{"compound": "thermally activated molybdenum ALD on (110)-oriented Mo with (η6-C6H5Me)2Mo in the first half-cycle and HCHO in the second", "system": "doses: 10 Pa for 2 s then 100 Pa for 10 s, with 5 s purges", "method": "a mean-field microkinetic model on r²SCAN+rVV10//rev-vdW-DF2 (worse than guessing on published processes)", "remark": "this model missed its lab check; the model has no sink for the precursor's carbon, so any that stays limits growth; saturation is unsure, as dense layers rebuild the surface; no growth of Mo, with solid MoC favoured; that may be false, as this functional puts deposition too far uphill", "net Mo growth per cycle (100 °C) [atoms/nm²]": 0.00}